DFT results

Crystal  System  Method  Remark  Result
glassy Si$_{3}$N$_{4}$  reaction Si-N + H2S → Si-SH + H-N of one molecule with one Si-N bond, at one 1.65 Å bond picked for a low transition state and for a low product, with the attacked Si bonded to 4 N, and the leaving N to 3 Si at angles of 118° and 132° to the bond, in the product  r²SCAN+rVV10  a learned potential made the glass; the molecule splits at another bond first; the attacked bond doesn't fully break  leaving-group distance d(Si–N_lg) at the attacked Si 1.77 Å; distance of the molecule's sulfur atom from the attacked silicon atom 2.14 Å; r(S_mol···H_transferred) 2.41 Å; interatomic distance between the departing N and the migrating H 1.02 Å
amorphous Si$_{36}$N$_{22}$C$_{28}$H$_{54}$ (SiCN:H, [H] = 39 at.%)  reaction Si-N + NH3 → Si-NH2 + H-N of one molecule with one Si-N bond, at one 1.77 Å bond picked for a low transition state, with the attacked Si bonded to 2 N and 2 C, and the leaving N to 1 H and 2 Si at angles of 116° and 118° to the bond, with the molecule beside it, before it reacts  r²SCAN+rVV10  the glass is a bond-switching model  leaving-group distance d(Si–N_lg) at the attacked Si 1.76 Å; distance of the molecule's nitrogen atom from the attacked silicon atom 4.14 Å; r(N_mol···H_transferred) 1.02 Å; interatomic distance between the departing N and the migrating H 3.76 Å
amorphous silicon nitride with 20 at.% incorporated H (SiN:H, simulated as Si$_{44}$N$_{62}$H$_{26}$)  reaction Si-N + H2 → Si-H + H-N of one molecule with one Si-N bond, in the pre-reaction complex at one representative 1.71 Å Si–N bond, attacked Si coordinated by 4 N, leaving N by 3 Si at 117° and 126° to that bond  r²SCAN+rVV10  the glass is a bond-switching model  leaving-group distance d(Si–N_lg) at the attacked Si 1.72 Å; distance of the molecule's attacking hydrogen atom from the attacked silicon atom 4.27 Å; distance between the attacking H of the molecule and the transferred H 0.75 Å; interatomic distance between the departing N and the migrating H 3.75 Å